According to r2SCAN on r2SCAN+rVV10 geometries, a surface O atom (bonded to H, and to Al of the adsorbate; accepting an H bond from O; 0.6 Å above the adsorbate-free surface's top heavy atom) beside reacted AlMe3 (split into C2H7AlO (with OH from the slab, with no bond to the surface) and CH3 (on Si)) on Si0.5Ge0.5(100) with OH and H coadsorbed at the Si and Ge sites, respectively, of every dimer, on alternate sides of the row (areal coverage of 0.82 per square nanometer) (remark: one random arrangement of the alloy; other products may be lower) has a Bader effective charge of oxygen in the ground state of -1.43 e and a Bader charge of O with the core hole (hole charge included) of -0.86 e.